[harmonic transition-state theory on rev-vdW-DF2] dissociation of adsorbed AlH(CH3)2F into adsorbed Al(CH3)2F and H on the Al/Ir-terminated IrAl(110) surface (remark: this method missed its lab check on barriers; a bond is so stretched that an adsorbate may be little more than its pieces): log₁₀ of the forward rate constant kf (s⁻¹) at 200 °C = 12.3, log₁₀ of the forward rate constant kf (s⁻¹) at 300 °C = 12.5, log₁₀ of the forward rate constant kf (s⁻¹) at 400 °C = 12.6
[HSE06-D3(BJ)//r2SCAN+rVV10] Si(100)-2×1 surface with one NH2 and one H per dimer and all NH2 groups aligned on one side of the row, reaction N-H* + ZrCl4 → N-ZrCl3* + HCl (first ligand exchange), lateral cell size 1.18 nm² (remark: not checked against measurements): ΔE_ads of the pre-reaction complex (negative when bound) = -1.98 eV, E_rxn (non-interacting reactants to non-interacting products) = -0.19 eV, E_rxn at the preferred site among those considered (non-interacting reactants to non-interacting products) = -0.29 eV, ΔE (separated reactants → adsorbed products, before desorption) = -0.94 eV, energy cost of releasing the product molecule from the surface into the gas phase = 0.74 eV
[transition-state theory on optB88-vdW//r2SCAN+rVV10] β-phase Si3N4(0001) covered by 6.0 OH and 6.0 NH per nm², reaction O-H* + Hf(NMe2)4 → O-Hf(NMe2)3* + HNMe2 (Hf(NMe2)4 = tetrakis(dimethylamido)hafnium), at a gas pressure of 10 Pa, in a 1.50 nm² simulation cell (remark: r2SCAN+rVV10 missed its lab check on sticking probabilities; a lower path may exist; the slab has a lower form): log kb (base 10, backward reaction, s⁻¹) at 250 °C = 8.1, log10 of the reaction probability per impingement at T = 250 °C = 0.0
[harmonic transition-state theory on rev-vdW-DF2] H2* + F* -> HF* + H* step on the Ir(211) slab (remark: this method missed its lab check on barriers; the program warned about an electronic state; the path may rise further; only an estimate, as no saddle converged): log10(kf/s⁻¹) at 200 °C, per site at unit coverages = 9.6, log10(kf/s⁻¹) at 300 °C, per site at unit coverages = 9.8, log10(kf/s⁻¹) at 400 °C, per site at unit coverages = 9.9, log10 of the reverse reaction rate per site in s⁻¹ at unit coverages and 300 °C = 6.5
[HSE06 ΔSCF on r2SCAN+rVV10 geometries] amorphous SiO2 with 4.1 OH per nm², N atom (in C12H34N4Zr; bonded to 2 C and Zr; one of 2 alike) of reacted Zr(NEtMe)4 (turned into C12H34N4Zr (with H2 from the slab, on O)), coverage 0.69 per nm² (remark: its lab check passed, but had no case like this; one small patch, and a learned potential made the glass; the surface is metastable, as it has a lower form; other products may be lower): N 1s BE (vs. E_vac of the adsorbate-free surface, one-point calibration to experiment) = 403.85 eV
[B2GP-PLYP-D3(BJ)//ωB97X-D3(BJ)] gaseous HfCpCl, name: chloro(cyclopentadienyl)hafnium (remark: a ground state's spin is unsure): singlet–triplet electronic energy gap (ET − ES) = 0.11 eV
[r2SCAN+rVV10] bare NiAl(110), C atom (bonded to 3 H, and to Al and 2 Ni of the surface) of intact adsorbed CH3, coverage 1.08 per nm²: min. C-H bond distance = 1.10 Å, max. C-H bond distance = 1.11 Å, adsorbate–surface C–Al bond length = 2.16 Å, min. C-Ni bond length (to surface) = 2.24 Å, maximum C–Ni bond distance to the substrate = 2.25 Å, z coordinate relative to the highest non-hydrogen atom of the slab without adsorbate = 1.6 Å
[B2GP-PLYP-D3(BJ)//ωB97X-D3(BJ)] gas-phase dissociation (SiMe2OMe)2O → CH3OSi(CH3)2OSi(CH3)2OCH2 + H, parent molecule: 1,3-dimethoxytetramethyldisiloxane (remark: not checked against measurements): ΔE_diss(0 K) = 3.98 eV